Calculated properties

## tetragonal InPd$_2$Zr$_3$ (space group P4/mmm), (110) slab, 6.6 Å film
MACE-MPA-0 (machine-learned potential) results
γ$_{surf}$: 1.34 J/m²

## cubic CrIrMnSi (space group F$\bar{4}$3m), (110) slab, 4.1 Å film
PBEsol results
γ$_{surf}$: 2.71 J/m²

## Ag2TlAsS4 (space group I222), (010) surface, 6.8 Å film
WC results
remark: doubtful: it includes the strain energy of another functional's geometry
γ$_{surf}$: 0.22 J/m²

## trigonal Au$_2$CNV$_4$ (space group P$\bar{3}$m1), (10$\bar{1}$0) slab, 5.0 Å film
r2SCAN results
remark: doubtful: the cells may be in different spin or electronic states, so their differences needn't come from the stated change
γ$_{surf}$: 2.28 J/m²

## rhombohedral IrKS$_2$ (space group R3m), (11$\bar{2}$0) slab, 9.2 Å film
r2SCAN-L results
remark: doubtful: it includes the strain energy of another functional's geometry
γ$_{surf}$: 0.90 J/m²

## orthorhombic AlGaS$_3$ (space group Pnma), (010) slab, 7.1 Å film
vdW-DF2 results
remark: doubtful: it includes the strain energy of another functional's geometry
γ$_{surf}$: 0.25 J/m²

## orthorhombic CrGa$_2$Sb$_2$ (space group Ibam), (010) slab, 17.5 Å film
PET-OMat-S (machine-learned potential) results
γ$_{surf}$: 0.23 J/m²

## orthorhombic perovskite zinc metagermanate, (100) slab, 10.1 Å film
r2SCAN results
γ$_{surf}$: 1.21 J/m²

## AlBNP (space group P3m1), (11-20) surface, 7.9 Å film
TPSS results
remark: doubtful: it includes the strain energy of another functional's geometry
γ$_{surf}$: 1.27 J/m²

## tetragonal Hf$_2$NNiZn (space group P4/nmm), (101) slab, 13.0 Å film
vdW-DF3-opt1 results
remark: doubtful: it includes the strain energy of another functional's geometry
γ$_{surf}$: 2.03 J/m²

## monoclinic In$_4$La$_3$Mg$_2$ (space group C2/m), (110) slab, 9.0 Å film
r2SCAN results
γ$_{surf}$: 0.82 J/m²

## hexagonal AlTe$_2$Y$_6$ (space group P$\bar{6}$2m), (10$\bar{1}$0) slab, 21.3 Å film
r2SCAN+SOC results
remark: doubtful: it includes the strain energy of another functional's geometry
γ$_{surf}$: 0.68 J/m²